[r²SCAN with semicore states] a-In–Ga–Zn–O with cation ratio In:Ga:Zn = 3:2:1, O atom (bonded to 4 In at 2.14 to 2.33 Å), quenched sample no. 7, free of defects (remark: such values missed their lab check; a learned potential made the glass): nuclear quadrupole coupling constant C_Q of ¹⁷O = 2.13 MHz
[r²SCAN+rVV10] GaN(10-10) carrying 8.1 × 10¹⁴ HF cm⁻² on a termination of one NH2 per top Ga and one H per top N, reaction HF(g) → HF(surface, split or whole), 0.99 nm² supercell (remark: not checked against measurements): integral reaction energy at this coverage, averaged from zero coverage = -1.38 eV, incremental reaction energy, averaged from 6.1 per nm² up to this coverage = -1.24 eV
[r²SCAN+rVV10] a single Mg adatom at a close-packed step of Pt(100) (remark: the program warned about an electronic state): E(step foot) − E(terrace) = -0.332 eV
[PBEsol on HSE06 geometries] hexagonal BN, vacancy–C complex (Vac_N–C_B), at the measured lattice, charge -1, spin 1/2, about C1 symmetry, nucleus: B with 2 N at 1.41 to 1.45 Å and 1 C at 1.55 Å, 1.55 Å from the atom with the most spin (remark: this charge is never the stable one): a_iso(¹¹B) = -13.2 MHz, b(¹¹B) (A∥ = a + 2b) = 3.54 MHz, boron-11 quadrupole coupling constant (QCC) = 3.69 MHz, net spin within the atom's Voronoi cell = 0.071 electrons
[LAK on r²SCAN geometries] amorphous GaZnO_x (Ga/Zn = 1/2), Ga atom (bonded to 4 O at 1.86 to 1.89 Å), quenched sample no. 3, free of defects (remark: such values missed their lab check; a learned potential made the glass): ⁷¹Ga NMR quadrupolar coupling parameter C_Q = -3.9 MHz
[optB88-vdW on rev-vdW-DF2 geometries] bare AlN(10-10) surface, ordered monolayer of the sulfonic acid C10H5F17O3S (R-SO3H → RSO3* + H*, R = 1H,1H,2H,2H-perfluorodecyl, H* on a surface anion), Γ = 2.16 molecules nm⁻², 1/cell (remark: this kind of calculation missed its lab check; such changes were mostly too negative): surface-dipole contribution to the work function change on coating (vacuum-level step, no band bending) = -0.48 eV
[r²SCAN+rVV10] (Ca, Sn) co-doped layered hexagonal AlN with 16.7% Ca and 16.7% Sn on the cation sites, layers held flat, zero stress, one Al32Ca8Sn8N48 special quasirandom structure (SQS): cell volume per cation = 23.01 Å^3, c/a = 1.276
[ωB97M-V/SMD//B3LYP-D4] Si–Si bond scission by OH⁻ in water for the silicon model cluster Si(SiH3)3–SiH3, plus 3 explicit H2O, etchant conc. 1 M, proceeding associatively (remark: this method missed its lab check): Gibbs free energy of the reactant complex relative to the separated reactants at 25 °C = 34.2 kJ/mol, ΔG of TS1 for Si-O bond formation at 25 °C with respect to the separate reactants = 50.1 kJ/mol, relative Gibbs energy of intermediate 1 (adduct, 25 °C, separated reactants = 0) = 42.6 kJ/mol, relative free energy of the bond-cleaved second intermediate bearing a new group on its center (25 °C, sum of isolated reactants set to zero) = 40.4 kJ/mol, free energy of the third activated complex (H transfer) relative to the sum of the individual reactant free energies at 25 °C = 57.7 kJ/mol, Gibbs free energy of the product complex relative to the separated reactants at 25 °C = -52.9 kJ/mol
[rev-vdW-DF2] Zr(N(CH3)2)3Cp adsorbed on Si-terminated ZrSi2(021) (axes c < a < b): ZPE change on adsorption = 0.08 eV, Bader net charge Q_ads = -0.09 e, adsorption-induced work function shift Δφ for a surface area of 1.53 nm² per adsorbate = -1.41 eV, highest harmonic vibrational frequency of the adsorbate = 3150 1/cm
[HSE] zinc-blende GaAs, O–B complex (O_As–B_Ga), charge 0, spin 1/2, about C3v symmetry, nucleus: Ga with 4 As at 2.45 to 2.47 Å, 3.61 Å from the atom with the most spin, mean of 3 alike (remark: this charge is never the stable one; the isotropic part lacks core polarization): ⁶⁹Ga principal hyperfine coupling constant (smallest in magnitude) = 290 MHz, intermediate-magnitude principal value of the ⁶⁹Ga hyperfine tensor = 293 MHz, ⁶⁹Ga A-tensor eigenvalue of largest magnitude = 317 MHz
[rev-vdW-DF2] P loss from adsorbed MoP(PF3)4 to give Mo(PF3)4* and P* on β-Mo2N(001) with Mo/N termination (remark: this method missed its lab check; a pose with a barely broken bond is lower; only an estimate, as no saddle converged): barrier height from the adsorbed reactant to the transition state = 0.05 eV
[PBEsol on HSE06 geometries] C (space group Fd-3m), Al on C's site next to B on C's site, charge -1, spin 1/2, about C3v symmetry, nucleus: Al with 3 C at 1.78 Å and 1 B at 1.86 Å, part of the defect, 1.86 Å from the atom with the most spin (remark: the isotropic part lacks core polarization): ²⁷Al isotropic hyperfine coupling constant = 148 MHz, ²⁷Al anisotropic hyperfine constant b (A∥ = a + 2b) = 47.0 MHz
[r²SCAN+rVV10 on r²SCAN geometries] initially bare Si(100), with buckled dimers (p(2×2)), after adding 10.2 Cl per nm², one impact of a neutral 25 eV H atom, incident along the normal, aimed at a point 0.1 Å from the highest Si atom, on a line that passes 1.85 Å from Cl 1.0 Å above the top and 0.10 Å from Si at the top, slab at 0 K, at the moment of the greatest force on the projectile (remark: not checked against measurements; the pseudopotentials make the closest collision's repulsion too low; one trajectory, not a mean): potential energy U, with U = 0 for the slab at rest and the projectile infinitely far away = 23.38 eV
[r²SCAN+rVV10] Al2SbAs (space group P-4m2, #115), Li interstitial defect (Li_i), ordered alloy: lithium Bader net charge at a total defect charge of +1 = 0.87 e
[PBE0-D3(BJ)//ωB97X-D3(BJ)] pre-reaction complex of the gas-phase protolysis InF3 + CH3CH(CH3)OH → In(CH3CH(CH3)O)F2 + HF, spin singlet (remark: not checked against measurements): ΔH(298 K) relative to separated reactants = -117.7 kJ/mol
[r²SCAN] α-quartz SiO2 (space group P3_221, #154), Cu–C complex (Cu_i–C_O), μ_tot(q = +2) = 1 μB, μ_tot(q = +1) = 2 μB (remark: may be a broken-symmetry spin state; the spin is unsure; such energies were too low in their lab check): vertical emission energy for radiative electron capture at charge state +2 = 5.25 eV, vertical absorption energy for exciting a valence band electron to the defect at charge +2 = 1.36 eV
[ωB97M-V/SMD//B3LYP-D4 with no outer waters] aqueous conversion of [Ni(C10H13N2O8)]⁻ (distorted octahedral, triplet, ligand bound by 2 amine N and 4 carboxyl O, protonated at carboxyl O) to [Ni(C10H13N2O8)(H2O)]⁻ (octahedral, triplet, ligand bound by 2 amine N and 3 carboxyl O, protonated at carboxyl O), balanced by liquid water; ligand, in any protonation state: ethylenediaminetetraacetate (remark: not checked against measurements): Gibbs energy change under standard-state conditions at 25 °C = 4.7 kJ/mol
[DFT-LDA] B1-phase AlN with Zn occupying 12.5% and Sn occupying 12.5% of cation sites, zero stress, one Al36Zn6Sn6N48 special quasirandom structure (SQS) (remark: the same calculation in r2SCAN+rVV10 missed its lab check): energy relative to the wurtzite-type (B4) structure = 322.8 meV per formula unit
[RPBE on rescaled r²SCAN geometries] Al3Ti (space group I4/mmm), free-standing 3.21 nm thick (001) film, D022 structure, 15 atomic layers, both faces Al-terminated, 300 K, current along [110] (remark: not checked against measurements): Sharvin conductance per unit width with E_F shifted by -0.2 eV = 18.7 G₀/nm, Sharvin conductance per unit width with E_F shifted by -0.1 eV = 16.8 G₀/nm, Sharvin conductance per unit width with E_F shifted by +0.1 eV = 15.3 G₀/nm, Sharvin conductance per unit width with E_F shifted by +0.2 eV = 14.7 G₀/nm
[HSE] cubic BAs, Br interstitial migration, path: the lowest for long-range travel, charge +1 (remark: an unconfirmed saddle; not checked against measurements): E_mig = 1.17 eV, migration volume (positive if pressure raises the barrier) = 1.0 Å^3, biaxial strain sensitivity of the activation energy for migration, (001) plane, tension positive, signed minimum over orientations = -126 meV/%, rate of change of the diffusion barrier with equibiaxial tensile strain in the (001) plane, highest value over orientations = 211 meV/%, (∂E_m/∂ε)_min over orientations, uniaxial stress along [110], tension positive = -62 meV/%, upper limit over orientations of the slope of hopping barrier versus tensile strain, uniaxial loading along [110] = 108 meV/%
[GGA-PBEsol] Ir (space group Fm-3m, #225), Zn_Ir at the 60° 1/2⟨110⟩ dislocation, 1/2⟨110⟩(111) slip system, dislocation line along ⟨110⟩, one defect every 8.1 Å along the dislocation: core-centre distance of the minimum-energy site = 3.6 Å
[optB88-vdW//rev-vdW-DF2] CH3CH(CH3)OH* dissociating into CH3CH(CH3)O* and H* on Mo (110) precovered with 1.1 methylbenzene per square nanometre, supercell area of 1.75 nm² (remark: the same calculation in rev-vdW-DF2 missed its lab check on clean surfaces' barriers; the clean surface's cell may differ in width): coverage-induced shift of the transition-state energy from its clean-surface value, both relative to the gas phase = 0.07 eV
[r²SCAN on r²SCAN+rVV10 geometries] Ru(0001) surface with a monolayer of hydrogen adsorbed at fcc hollow sites, C atom (in a molecule with no bond to the surface; bonded to 2 H, N and C; one of 2 alike) of intact adsorbed SiMe3(NEt2), surface coverage 0.99 nm⁻² (remark: at best metastable, as a reacted form is lower): ground-state Bader charge of C = 0.40 e, Bader charge of C with the core hole (hole charge included) = -0.73 e, gain in QTAIM electron population of the adsorbate due to the core hole (exaggerates the charge transfer) = 0.26, peak-to-peak variation of the initial-state carbon 1s shift among like atoms = 0.06 eV
[binary-encounter-Bethe (BEB) theory on G0W0 levels//ωB97X-D3(BJ)] gaseous GeO(OH), name: hydroxooxogermanium (remark: not checked against measurements): k_iz (Maxwellian, T_e = 2 eV) = 1.2e-16 m³/s, k_iz (Maxwellian, T_e = 3 eV) = 1.1e-15 m³/s, k_iz (Maxwellian, T_e = 5 eV) = 8e-15 m³/s, k_iz (Maxwellian, T_e = 10 eV) = 4.4e-14 m³/s
[ωB97X-D3(BJ)] gas-phase adduct of Ga(CH3)2(OH) with H2O preceding protonolysis to Ga(CH3)(OH)2 and CH4, spin singlet: ΔS(298 K, 1 bar) relative to separated reactants = -141.9 J/(mol K), sum of Hirshfeld atomic charges Σq over the fragment from reactant 1 = -0.14 e
[HSE] diamond-cubic Ge (space group Fd-3m, #227), Ga–Bi complex (Ga_Ge–Bi_Ge), most stable geometry for each charge state: relaxation volume in charge state 0 = 16.4 Å^3, dE_f/dε for biaxial strain in the (001) plane, tension positive, q = 0 = -96 meV/%, strain derivative of the defect formation energy under uniaxial tension along [110], charge state 0 = -47 meV/%
[HSE] OH on S's site in free-standing monolayer GeS (puckered) (remark: such values missed their lab check): (1+/0) charge transition level above the VBM = 1.17 eV, (1+/0) charge transition level below the CBM = 1.29 eV, position of the +1/0 defect transition level relative to E_vac = -4.42 eV, (0/1-) charge transition level above the VBM = 1.61 eV, (0/1-) charge transition level below the CBM = 0.85 eV, position of the 0/-1 defect transition level relative to E_vac = -3.98 eV
[r²SCAN+rVV10] As2Se3 with an amorphous structure, one He atom, at rest in the lowest-energy site of one cell, centered 2.81 Å from the nearest atom of the pristine glass, shortest contact He–Se 3.12 Å (remark: a learned potential made the glass): rigid-host harmonic ω_max of the guest = 190 1/cm, 2nd highest harmonic frequency from the guest-only partial Hessian = 130 1/cm, 3rd highest harmonic frequency of the guest (host atoms fixed) = 110 1/cm
[r²SCAN-D4/SMD//B3LYP-D4 with no outer waters] ligand exchange in water ([Hg(C2H3O2)(H2O)3]⁺ + C2H3O2⁻ ⇄ [Hg(C2H3O2)2(H2O)2] + H2O), ligand, in any protonation state: acetate (remark: the same calculation in ωB97M-V/SMD missed its lab check; the method's mean absolute error on like measurements is 10.1 log units): lg K for complex formation at 25 °C = 12.5
[r²SCAN] amorphous In-Ga-Zn oxide (In:Ga:Zn = 3:1:1), In atom (bonded to 6 O; 3.53 Å from the defect) at an O vacancy holding two H (charge 0; as two H on metals; the missing O was bonded to 4 In; nearest metals In at 2.1 Å, In at 2.2 Å, In at 2.4 Å, In at 2.6 Å and In at 3.8 Å) (remark: not checked against measurements; a learned potential made the glass; the structure isn't a minimum in HSE06; with the core hole its sign may differ): ΔE_B(In 1s, initial state) with respect to the pristine-film In average = -0.23 eV, In 1s binding energy shift in the initial-state approximation, relative to the same atom without the defect = -0.04 eV
[r²SCAN on r²SCAN+rVV10 geometries] TiN(111) with a complete O monolayer at the would-be N positions and 1/3 ML of H bound to O, Hf atom (in C11H24HfN3, which has no bond to the surface; bonded to 3 N and 5 C) of reacted HfCp(NMe2)3 (turned into C11H24HfN3 (with H from the slab, with no bond to the surface)), surface coverage 0.62 nm⁻² (remark: an idealized termination; other products may be lower): ground-state Bader charge of Hf = 2.27 e
[LAK ΔSCF on r²SCAN geometries] amorphous GaZnO_x (Ga/Zn = 1/5), Zn atom (with a share of the trapped electrons; neighbours O at 1.95, 1.97 and 2.06 Å; nearest metal Zn at 2.52 Å; 4.14 Å from the defect) at interstitial H (charge -1; as a hydroxyl; nearest metals Zn at 2.3 Å, Zn at 2.4 Å, Zn at 2.6 Å, Ga at 2.6 Å and Zn at 2.6 Å) (remark: not checked against measurements; a learned potential made the glass; metals trap two of the electrons, and in HSE06 such forms are almost never as stable as charge +1; includes a lasting rearrangement of the glass; without the cell's charged background, about 0.2 eV higher per unit of positive charge): Zn 2p BE shift vs. mean Zn BE of the defect-free film = 0.13 eV